{"compound": "Li₃Nb₃MoRu₄Ge₄", "space_group": "R3m", "system": "pair: Mo Nb", "method": "a learned potential, in random cells that it relaxed and DFT didn't", "MLIP ordering energy (MLIP-relaxed cells, no DFT relaxation) [meV/atom]": -2}